DFT results

Calculations on an F atom (bonded to Mo, and to Hf of the surface; one of 3 alike) of intact adsorbed MoF6 on fluorinated monoclinic HfO2(001) with 7.6 × 10¹⁴ bridging F atoms/cm² (areal coverage of 0.95 per square nanometer) with HSE06 ΔSCF on r²SCAN+rVV10 geometries (remark: not checked against measurements; one of several forms of this termination; the surface is metastable, as it has a lower form; partly dissociated, with a bond stretched by over 18%; at best metastable, as a reacted form is lower) yield a core-level F 1s binding-energy shift (relative to F bonded to Mo in gaseous MoF6) of -2.09 eV.